Simulation summary

crystal & case & method & remark & ΔE_B(In 3d) relative to the perfect crystal (initial state, mean of 2 atoms 2.6 Å from the defect centre) [eV] & In 3d initial-state CLS (binding-energy scale, perfect-crystal reference) of one atom at a distance of 2.9 Å from the defect centre [eV] & In 3d initial-state CLS (binding-energy scale, perfect-crystal reference) of one atom at a distance of 3.4 Å from the defect centre [eV] & In 3d initial-state CLS (binding-energy scale, perfect-crystal reference) of one atom at a distance of 3.5 Å from the defect centre [eV] & In 3d initial-state CLS (binding-energy scale, perfect-crystal reference) of one atom at a distance of 4.1 Å from the defect centre [eV] \\
\hline
bixbyite indium oxide & defect pair of a Ge dopant on an In site and a N dopant on an O site, charge 0, on the In site with 6 O at 2.18 Å & r²SCAN & such values missed their lab check, which had only other elements & -0.12 & -0.16 & 0.08 & 0.09 & 0.15 \\